Calculated properties

the gas-phase reaction SiH3Ph → SiH2 + C6H6 by ωB97M(2)//PBE0-D3(BJ) (remark: not checked against measurements) → heat of reaction at 298 K (ΔH, negative if exothermic) 226.2 kJ/mol
the gas-phase reaction cyclo[C(CH2CH3)(SiH3)CHCHCHCH] → cyclo[C(SiH3)CHCHCHCH] + C2H5 by optB88-vdW//PBE0-D3(BJ) → ΔH_rxn at 298 K 281.8 kJ/mol
silylation channel of the gas-phase TiBr4 + SiH4 reaction leading to Ti(SiH3)Br3 + HBr by ωB97M-V//ωB97X-D3(BJ) (remark: not checked against measurements) → heat of reaction ΔH at 298 K 144.8 kJ/mol, ΔG_rxn (100 °C, 1 bar) 136.3 kJ/mol, ΔG_rxn (200 °C, 1 bar) 134.0 kJ/mol, ΔG_rxn (300 °C, 1 bar) 131.5 kJ/mol, ΔG_rxn (400 °C, 1 bar) 128.9 kJ/mol
gas-phase reaction CH3CHCHCCH → CH2CCHCCH + H2 by r²SCAN+rVV10//PBE0-D3(BJ) (remark: not checked against measurements) → ΔH_rxn at 298 K 182.6 kJ/mol
gas-phase reaction ZnH(OSiMe3) → Zn + SiMe3(OH) by r²SCAN-D4//PBE0-D3(BJ) (remark: not checked against measurements) → heat of reaction at 298 K (ΔH, negative if exothermic) 69.5 kJ/mol
gas-phase reaction Al(C2H5)2(CH3) → AlH(C2H5)(CH3) + C2H4 by ωB97M-V//PBE0-D3(BJ) in PySCF (remark: this method missed its lab check) → ΔH_rxn at 298 K 121.1 kJ/mol
the gas-phase reaction CH2CHNCH2 → CH2NH + C2H2 by rev-vdW-DF2//PBE0-D3(BJ) (remark: not checked against measurements) → ΔH_rxn at 298 K 172.3 kJ/mol
gas-phase reaction GeCl4 + HF → GeFCl3 + HCl by CCSD(T)//PBE0-D3(BJ) → heat of reaction at 298 K (ΔH, negative if exothermic) 6.9 kJ/mol
gas-phase reaction CH3OH → CH3 + OH by ωB97M-V//PBE0-D3(BJ) → ΔH_rxn at 298 K 383.9 kJ/mol
gas-phase reaction SiH3(NSi2H6) + NH3 → SiH3(NH2) + disilazane, NSi2H6: disilylamido by r²SCAN-D4//PBE0-D3(BJ) (remark: not checked against measurements) → heat of reaction at 298 K (ΔH, negative if exothermic) 14.7 kJ/mol
gas-phase oxidative addition NbCp(CO)3 + Si2H6 → Nb(SiH3)2Cp(CO)3 by r²SCAN-D4//ωB97X-D3(BJ) (remark: the same calculation in ωB97M-V missed its lab check on transition metals' reaction enthalpies) → heat of reaction ΔH at 298 K -115.9 kJ/mol
gas-phase reaction MoO2Br2 → MoOBr2 + O by PBE0-D3(BJ) (remark: not checked against measurements) → ΔH_rxn at 298 K 568.6 kJ/mol, reaction entropy at 298 K and 1 bar 159 J/(mol K)
gas-phase reaction SiHBr3 → SiBr3 + H by PBE0-D3(BJ) (remark: not checked against measurements) → ΔH_rxn at 298 K 347.8 kJ/mol, reaction entropy at 298 K and 1 bar 120 J/(mol K)
gas-phase reaction SbH2(SiH3) → SbH + SiH4 by r²SCAN-D4//PBE0-D3(BJ) (remark: not checked against measurements) → heat of reaction at 298 K (ΔH, negative if exothermic) 119.6 kJ/mol
the gas-phase abstraction SiHCl3 + H → SiCl3 + H2 by CCSD(T)//ωB97X-D3(BJ) → heat of reaction ΔH at 298 K -46.1 kJ/mol
gas-phase formation of Al(CH3)2I and CH4 from Al(CH3)3 and HI by protonolysis by r²SCAN-D4//ωB97X-D3(BJ) → heat of reaction ΔH at 298 K -164.2 kJ/mol
the gas-phase abstraction Pt(CH3)2(cod) + Cl → Pt(CH2)(CH3)(cod) + HCl, cod: 1,5-cyclooctadiene by PBE0-D3(BJ)//ωB97X-D3(BJ) (remark: the same calculation in ωB97M-V missed its lab check on transition metals' reaction enthalpies) → heat of reaction ΔH at 298 K -32.5 kJ/mol
the gas-phase reaction Al(N(CH3)2)2Cl → Al(N(CH3)2)2 + Cl by CCSD(T)//PBE0-D3(BJ) (remark: not checked against measurements) → ΔH_rxn at 298 K 504.8 kJ/mol
gas-phase silylation Rh(acac)(cod) + Si2H6 → Rh(SiH3)(cod) + SiH3OC(CH3)(CHC(CH3)(O)), acac: acetylacetonate, cod: 1,5-cyclooctadiene by PBE0-D3(BJ)//ωB97X-D3(BJ) (remark: not checked against measurements) → heat of reaction ΔH at 298 K 105.7 kJ/mol
gas-phase reaction SiPh(OMe)3 + H2O → SiPh(OH)(OMe)2 + MeOH by ωB97M(2)//PBE0-D3(BJ) (remark: not checked against measurements) → heat of reaction at 298 K (ΔH, negative if exothermic) 4.2 kJ/mol
gas-phase reaction Mo(OiPr)4 → MoH(OiPr)3 + Me2CO by PBE0-D3(BJ) (remark: not checked against measurements; a ground state's spin is unsure) → heat of reaction at 298 K (ΔH, negative if exothermic) 111.2 kJ/mol, reaction entropy at 298 K and 1 bar 193 J/(mol K)
Al(CH3CH)(C2H5)2 + CH4 abstraction channel of the gas-phase Al(C2H5)3 + CH3 reaction by PW6B95-D3(BJ)//ωB97X-D3(BJ) → heat of reaction ΔH at 298 K -57.8 kJ/mol
InF2 + CH3F abstraction channel of the gas-phase InF3 + CH3 reaction by r²SCAN-D4//ωB97X-D3(BJ) → heat of reaction ΔH at 298 K -31.2 kJ/mol
gas-phase reaction Al(N(CH3)2)(C2H5)2 → Al(N(CH3)2)(C2H5) + C2H5 by r²SCAN-D4//PBE0-D3(BJ) (remark: not checked against measurements) → ΔH_rxn at 298 K 289.5 kJ/mol
gas-phase reaction Co(EtCp)2 + H2 → Co(EtCp)H + EtCpH by PBE0-D3(BJ) (remark: not checked against measurements; the functionals disagree widely; a ground state's spin is unsure) → heat of reaction at 298 K (ΔH, negative if exothermic) 146.8 kJ/mol, reaction entropy at 298 K and 1 bar 100 J/(mol K)
protonolysis channel of the gas-phase Al(CH3)2Cl + (CH3)2NNH2 reaction leading to Al(CH3N(CH3)NH)(CH3)2 + HCl by PW6B95-D3(BJ)//ωB97X-D3(BJ) → heat of reaction ΔH at 298 K 66.1 kJ/mol
gas-phase reaction Ru(MeCp)(dmpd) + H2 → Ru(MeCp)H + Hdmpd, dmpd: 2,4-dimethylpentadienyl by CCSD(T)//PBE0-D3(BJ) (remark: not checked against measurements) → heat of reaction at 298 K (ΔH, negative if exothermic) 293.3 kJ/mol
gas-phase reaction In(OMe)3 + H2S → In(OMe)2(SH) + MeOH by ωB97M-V//PBE0-D3(BJ) (remark: not checked against measurements) → heat of reaction at 298 K (ΔH, negative if exothermic) -70.2 kJ/mol, reaction Gibbs energy, ΔrG, at T = 298 K and p = 1 bar -76 kJ/mol, reaction Gibbs energy, ΔrG, at T = 500 K and p = 1 bar -81 kJ/mol, reaction Gibbs energy, ΔrG, at T = 700 K and p = 1 bar -86 kJ/mol
gas-phase reaction CH3CHNH → CH3CHN + H by r²SCAN-D4//PBE0-D3(BJ) → ΔH_rxn at 298 K 356.8 kJ/mol
gas-phase reaction SiH3(NMe2) + HF → SiH2F(NMe2) + H2 by ωB97M(2)//PBE0-D3(BJ) → heat of reaction at 298 K (ΔH, negative if exothermic) -143.7 kJ/mol
gas-phase reaction Al(C2H5)3 → Al(C2H5)2 + C2H5 by ωB97M(2)//PBE0-D3(BJ) (remark: not checked against measurements) → ΔH_rxn at 298 K 325.6 kJ/mol
homogeneous gas reaction ZrCl4 + SiF2 → Zr(SiClF2)Cl3 (bond insertion) by PBE0-D3(BJ)//ωB97X-D3(BJ) (remark: the same calculation in ωB97M-V missed its lab check on transition metals' reaction enthalpies; the bond is only partly broken in the product) → heat of reaction ΔH at 298 K -41.8 kJ/mol